Calculated properties

DFT-PBE gives cobalt monoaluminide (CoAl) [R-3m] (-1% (0001) biaxial strain) a net magnetic moment μ of 0.67 μB/atom.
vdW-DF-cx predicts that boron nitride (BN) [P6_3/mmc] (+2% biaxial strain in (0001), no Poisson relaxation) has an E(ε) − E(0) of 22.51 meV/atom and an average in-plane normal stress (+ tensile, − compressive) of 19.84 GPa.
DFT-PBE gives Pb2GeSiO8 [P3m1] (remark: doubtful: it includes the strain energy of another functional's geometry) a formation enthalpy of -1.06 eV per atom.
DFT-r2SCAN gives lead calcium tin oxide (PbCaSn2O6) [P4/mmm] an electron band mass of 0.27 m_e.